Computed values

optB88-vdW//rev-vdW-DF2 predicts that dissociation of adsorbed CuI into Cu and I on the Al-terminated (001) surface of θ-CuAl$_2$ at a precoverage of 21.9 Cu per nm² (in-plane cell area 1.46 nm²) (remark: the same calculation in rev-vdW-DF2 missed its lab check on clean surfaces' barriers; the surface itself rearranges; the layer rearranges into a lower form than its reference; an adsorbed state may be short-lived; it may split as it lands; the layer has a lower arrangement that the search missed; the barrier may be far too high, as the path may not begin at the reactant's lowest pose; counts from the reactant's rearranged layer; the top may be too high, as its layer is in a higher form than the reactant's; the layer is metastable; the top lies below the separated reactants or products) has a reaction barrier measured from the adsorbed reactant of 0.61 eV. r2SCAN+rVV10//rev-vdW-DF2 predicts that PF* → F* + P* on Rh(100) (remark: the same calculation in rev-vdW-DF2 missed its lab check) has a reaction barrier measured from the adsorbed reactant of 1.52 eV. r2SCAN+rVV10//rev-vdW-DF2 predicts that the dissociation of adsorbed H$_2$O to adsorbed OH and H on Ru(10$\bar{1}$5) with 1.8 preadsorbed acetylacetonate ligands per nm² (1.69 nm² cell, acac: acetylacetonate) (remark: the same calculation in rev-vdW-DF2 missed its lab check on clean surfaces' barriers) has a reaction barrier measured from the adsorbed reactant of 1.11 eV. optB88-vdW//rev-vdW-DF2 gives the reaction MoCp2Cl2* → MoCpCl2* + (Cp)* on Mo(110) precovered with 14.3 Zn per nm² (1.75 nm² cell) (remark: the same calculation in rev-vdW-DF2 missed its lab check on clean surfaces' barriers; the path may rise further; only an estimate, as no saddle converged) a reaction barrier measured from the adsorbed reactant of 1.47 eV and a transition-state energy referenced to the vapor-phase reactant of 0.11 eV. rev-vdW-DF2 gives the reaction Ir(acac)(CO)2* → Ir(acac)(CO)* + CO* on Ir(111) precovered with 15.5 Zn per nm² (1.61 nm² cell, acac: acetylacetonate) (remark: this method missed its lab check on clean surfaces' barriers) a reaction barrier measured from the adsorbed reactant of 1.18 eV and a transition-state energy referenced to the vapor-phase reactant of 0.30 eV. optB88-vdW//rev-vdW-DF2 predicts that the forward step Co(CH$_3$CH(CH$_3$)NCHCNCH(CH$_3$)CH$_3$)* → Co* + CH$_3$CH(CH$_3$)NCHCNCH(CH$_3$)CH$_3$* on the mixed Co/Si-terminated CoSi$_2$(110) surface (remark: the same calculation in rev-vdW-DF2 missed its lab check; an earlier saddle may be higher) has a reaction barrier measured from the adsorbed reactant of 0.20 eV.